Computed values

full-Heusler MnCo2As, (110)-oriented surface
functional: r²SCAN
work function: 4.44 eV